- OsSbTe [P21/c], Ir substituting for Os, 1 in 16: AM05 (remark: doubtful: it includes the strain energy of another functional's geometry) substitutional energy -0.24 eV
- Pt2CuAl2 [P4/mbm], Ir substituting for Pt, 1 in 12: r²SCAN substitutional energy 0.31 eV
- AgHg2BSe4 [I-4], Ga substituting for Hg (site 1 of 2), 1 in 8: PBEsol (remark: doubtful) substitutional energy -0.42 eV
- hcp cobalt, substitutional Ir dopant, 1 in 36: SOGGA (remark: doubtful: it includes the strain energy of another functional's geometry) substitutional energy 0.25 eV
- Ti2W2N3 [I4/mmm], C substituting for N (next to 4 Ti and 2 W), 1 in 15: PET-MAD-S 1.6 (machine-learned potential) substitutional energy 1.23 eV
- Ca3F2Sn [Cmcm, no. 63], substitutional Na on the Ca site (4-fold site), 1 in 12: PBEsol substitutional energy 1.37 eV
- Au4Mn3 [I4/mmm, no. 139], substitutional vanadium on the Mn site (14-fold site), 1 in 15: r²SCAN (remark: not the ground state) substitutional energy 0.74 eV
- ordered SnSe0.25Te0.75 [P2/c, no. 13], substitutional N on the Se site, 1 in 4: r²SCAN (remark: doubtful: the cells may differ in a second way, such as a distortion that only some of them made, so their differences needn't come from the stated change) substitutional energy 2.09 eV
- stannite Cu2SiTe4Zn, substitutional Sb on the Cu site, 1 in 8: GAM substitutional energy 2.36 eV
- NaGeSbO5 [C2/c], Sn substituting for Ge, 1 in 6: HSE06 (remark: doubtful: it includes the strain energy of another functional's geometry) substitutional energy 1.35 eV
- calcium orthostannate [Pbam, no. 55], substitutional As on the O site (4-fold site), 1 in 16: SOGGA11 (remark: doubtful: it includes the strain energy of another functional's geometry) substitutional energy 5.56 eV
- Ga5Zr3 [Cmcm, no. 63], substitutional Li on the Ga site (site 1 of 3), 1 in 20: MACE-MPA-0 (machine-learned potential) substitutional energy 0.72 eV